When Li2ZnGa in P63/mmc is calculated with r2SCAN+rVV10, for the best-conducting or the mean polarisation (remark: above a zero of ε1 at 2.69 eV that is too damped to count), the energy of the lowest plasmon for the best-conducting or the mean polarisation is 12.37 eV.
We ran r2SCAN, for the best-conducting or the mean polarisation on Hf2S in P63/mmc and found that its energy of the lowest plasmon for the best-conducting or the mean polarisation is 20.41 eV.
We ran r2SCAN, for the best-conducting or the mean polarisation on LiAl3 in I4/mmm and found that its energy of the lowest plasmon for the best-conducting or the mean polarisation is 14.79 eV.
When CsCl-type LiHg is calculated with r2SCAN, for the best-conducting or the mean polarisation, the energy of the lowest plasmon for the best-conducting or the mean polarisation is 5.92 eV.
When C14 HfAl2 in P63/mmc is calculated with r2SCAN, for the best-conducting or the mean polarisation, the energy of the lowest plasmon for the best-conducting or the mean polarisation is 17.35 eV.
When MgAgAl intermetallic in Imma is calculated with r2SCAN, for the best-conducting or the mean polarisation, the energy of the lowest plasmon for the best-conducting or the mean polarisation is 11.81 eV.
We ran r2SCAN+rVV10, for the best-conducting or the mean polarisation on Ti2CH2 in P-3m1 and found that its energy of the lowest plasmon for the best-conducting or the mean polarisation is 21.61 eV.
We ran PBE, for the best-conducting or the mean polarisation on SrInAl intermetallic in Pnma (wavelength: 300, thickness: 10) and found that its energy of the lowest plasmon for the best-conducting or the mean polarisation is 10.90 eV.